When the Cu-C pair (Cuᵢ–C_O) in alpha-Al₂O₃ (No. 167) (charge +1, spin 1, about C1 symmetry, nucleus: C with 1 Cu at 1.89 Å and 4 Al at 1.97 to 2.11 Å, part of the defect and with the most spin) is calculated with DFT-HSE06, the ¹³C hyperfine tensor eigenvalue with the smallest absolute value is -19.2 MHz, the ¹³C hyperfine principal value A2 (intermediate in magnitude) is 21.5 MHz, the ¹³C hyperfine principal value Azz (largest in magnitude) is 78.1 MHz and the core polarisation term of the ¹³C isotropic HFCC is -51.0 MHz.
We ran DFT-HSE06 on the Al-Al pair (Al_Si–Al_Si) in zinc-blende SiC (3C polytype, charge -1, spin 1/2, about C2v symmetry, nucleus: C with 2 Si at 1.83 Å and 2 Al at 2.01 Å, with the most spin) and found that its ¹³C hyperfine tensor eigenvalue with the smallest absolute value is -11.7 MHz, its ¹³C hyperfine principal value A2 (intermediate in magnitude) is -12.2 MHz, its ¹³C hyperfine principal value Azz (largest in magnitude) is 106 MHz and its core polarisation term of the ¹³C isotropic HFCC is -45.3 MHz.
We ran DFT-HSE06 on In on a lattice site (In_C) in cubic C (No. 227) (charge +1, spin 1, about C3v symmetry, nucleus: C with 3 C at 1.48 to 1.50 Å and 1 In at 1.93 Å, with the most spin, mean of 3 alike) and found that its ¹³C hyperfine tensor eigenvalue with the smallest absolute value is 0.07 MHz, its ¹³C hyperfine principal value A2 (intermediate in magnitude) is 1.57 MHz, its ¹³C hyperfine principal value Azz (largest in magnitude) is 64.0 MHz and its core polarisation term of the ¹³C isotropic HFCC is -25.7 MHz.